Computed values

amorphous InGaZnO4 (cooled at 3 K/ps), Zn atom (bonded to 4 O; to 5 O without the defect; 2.32 Å from the defect) at an O vacancy (charge +2; the missing O was bonded to 2 Ga and 2 Zn; nearest metals Ga at 2.1 Å, Zn at 2.2 Å, Zn at 2.3 Å, Ga at 2.3 Å and In at 3.4 Å) by DFT (r2SCAN) (remark: such values missed their lab check; a learned potential made the glass; the sign means little, as η is near 1) => ⁶⁷Zn quadrupole coupling constant (C_Q) -16.6 MHz, ηQ 0.92